{"compound": "θ-Al₂Cu", "space_group": "I4/mcm", "system": "(100)-oriented surface, 12.0 Å thick", "method": "PBEsol", "mean density of states in a window of roughly ±0.2 eV centred on EF [states/eV per atom]": 0.378}